DFT results

According to scalar-relativistic r²SCAN, a neutral Be atom interacting with a neutral W atom in vacuum (lowest electronic state found, interaction energy divided by the bare nuclear Coulomb repulsion) (remark: not checked against measurements; lacks spin-orbit coupling, which matters here) has a Coulomb screening function at an internuclear distance of 0.7 Å of 0.0260, a Coulomb screening function at an internuclear distance of 0.8 Å of 0.0180, a Coulomb screening function at an internuclear distance of 0.9 Å of 0.0123, a Coulomb screening function at an internuclear distance of 1 Å of 0.00850, a Coulomb screening function at an internuclear distance of 1.1 Å of 0.00594 and a Coulomb screening function at an internuclear distance of 1.2 Å of 0.00429.
At the r²SCAN+rVV10 level, the reaction Hf(NEtMe)4 → Hf(NEtMe)3* + NEtMe* (Hf(NEtMe)4 = tetrakis(ethylmethylamido)hafnium) at a full inhibitor layer of acetylacetone (enol) (bound by Hacac → C5H7O2* + ½ H2; 2.5 per nm²) on bare Ru(0001) (1.57 nm² cell) (remark: not checked against measurements; the inhibitors move aside, over an unknown barrier) shows an apparent barrier (transition state vs. separated reactants) of 0.65 eV, an activation energy Ea referenced to the adsorbed state of 1.80 eV, a transition-state energy difference between the inhibited and uninhibited surfaces (inhibited − uninhibited, each at its best site) of 3.74 eV and an E(adsorbed products) − E(separated reactants) of -1.19 eV.
At the RPBE on r²SCAN geometries level, Sc_Cu at the (111) extrinsic stacking fault in Cu (Fm-3m) (remark: not checked against measurements) shows a segregation energy at the site closest to the fault plane (negative = bound) of -0.041 eV.
At the one-shot HSE06 on r²SCAN+rVV10 orbitals and geometries level, a substrate-free Hf0.5Zr0.5O2 film with a thickness of 6 cation layers, cut parallel to the (001) plane of the polar Pca21 crystal (slab with 1 O replaced per side in a 26 Å² cell (2 Cl per replaced atom), c as the polar axis, Hf planes alternating with Zr planes, positive/negative faces defined as cut) (remark: not checked against measurements; the film left that phase as it relaxed, and what it became depends on the search) shows an excess energy normalised to surface area, averaged over both sides, taking the crystal and free HCl and H2O at 0 K as zero of 0.980 J/m² and a formation energy relative to bulk monoclinic P21/c and gas-phase HCl and H2O at 0 K of 336.4 meV per cation.
According to r²SCAN, an O atom (bonded to 3 Zn; 2.53 Å from the defect) at interstitial H (charge -1; as H on metal; nearest metals Zn at 1.6 Å, Zn at 1.7 Å, Zn at 3.2 Å, Zn at 3.2 Å and Zn at 3.2 Å) in amorphous Ga-Zn-O with Ga:Zn = 1:5 (remark: such values missed their lab check; a learned potential made the glass; usually not the lowest form at this charge) has a ¹⁷O C_Q of 4.13 MHz and a quadrupolar asymmetry of 0.47.
According to HSE, Fe on La's site in hexagonal La2O3 (P-3m1) (in its lowest form at each charge) (remark: not checked against measurements) has a (2+/+) level relative to the valence band maximum of 0.65 eV, a pressure coefficient of ε(+2/+1) − EV of -5 meV/GPa and a pressure coefficient of the energy separation from the (+2/+1) level up to the CBM of 10 meV/GPa.
According to PBEsol ΔSCF on r²SCAN+rVV10 geometries, a surface Si atom (bonded to O and 2 Si, and to N of the adsorbate; 1.4 Å below the adsorbate-free surface's top heavy atom) beside reacted Sn(NMe2)4 (split into C6H19N3Sn (with H from the slab, on Si) and C2H6N (on Si)) on OH/H-terminated Si(100)-(2×1) (one of each per dimer, all OH on the same side of the dimer row) (0.85 nm⁻² coverage) (remark: its lab check passed, but had no case like this; other products may be lower) has a Si 2p3/2 binding energy (referenced to the vacuum level of the adsorbate-free surface, calibrated to one measured line) of 104.91 eV and a ΔEB(Si 2p3/2) relative to the substrate line of 1.20 eV.
According to PBE0-D3(BJ)/SMD//B3LYP-D4, the aqueous cleavage of the Si-N bond of Si(NH2)3-N(SiH3)2 (a cluster model of silicon nitride) by HF with HCl (3 further explicit waters, etchant at 1 mol/L, its parts already together, associative path) (remark: this method missed its lab check) has a Gibbs energy change from the isolated reactants to the fourth transition state (silicon–fluorine bond formation) at 25 °C of -54.9 kJ mol⁻¹, a Gibbs free energy change from the separated reactants to the fourth intermediate (an adduct) at 25 °C of -149.0 kJ mol⁻¹, a free energy ΔG of the fifth activated complex (2 hydrogen transfers) relative to the separate reactants at 25 °C of -75.2 kJ mol⁻¹, a Gibbs energy change from the separated reactants to the fifth intermediate (adduct) at 25 °C of -84.9 kJ mol⁻¹, a ΔG(isolated reactants → TS6) at 25 °C with the Si-N bond breaking in TS6 of -73.4 kJ mol⁻¹ and a free energy of the product complex with respect to the isolated reactants at 25 °C of -176.6 kJ mol⁻¹.
According to rev-vdW-DF2, the reaction Ti(N(CH3)2)4* → Ti(CH3NCH2)(N(CH3)2)3* + H* on Si-terminated C54-TiSi2(111) precovered with 17.6 Ti per nm² (surface cell area 1.82 nm²) (remark: the barrier may be too high, as the path starts above the reactants' lowest state; the program warned about an electronic state) has a TS C···H distance (bond cleavage) of 1.35 Å, a magnitude of the imaginary vibrational wavenumber at the saddle point, slab kept rigid of 566 cm^-1, a q_Bader(ads) at the TS of -1.64 e and a ΔZPE‡ (forward) of -0.16 eV.
According to ωB97M-V//ωB97X-D3(BJ), gaseous GaMeCl2 (name: dichloro(methyl)gallium) (remark: not checked against measurements) has an adiabatic ionization energy (AIE) of 10.31 eV, an adiabatic electron affinity of 1.13 eV and a vertical photodetachment energy of the anion of 2.34 eV.
According to r²SCAN, an O atom (bonded to 3 In; 3.74 Å from the defect) at an O vacancy holding one H (charge +1; as H on metal; the missing O was bonded to 3 In; nearest metals In at 1.9 Å, In at 2.3 Å, In at 2.4 Å, In at 3.4 Å and In at 4.0 Å) in amorphous In2O3 (remark: such values missed their lab check; a learned potential made the glass) has a ¹⁷O C_Q of 4.31 MHz and a quadrupolar asymmetry of 0.63.
At the scalar-relativistic PBE0 level, a neutral Ca atom interacting with a neutral La atom in vacuum (lowest-energy state found, with respect to the isolated atoms) (remark: not checked against measurements) shows an interatomic potential at 0.25 Å of 11352.2 eV, an interatomic potential at 0.3 Å of 7288.6 eV, an interatomic potential at 0.35 Å of 4919.8 eV, an interatomic potential at 0.4 Å of 3466.0 eV, an interatomic potential at 0.45 Å of 2528.2 eV and an interatomic potential at 0.5 Å of 1871.3 eV.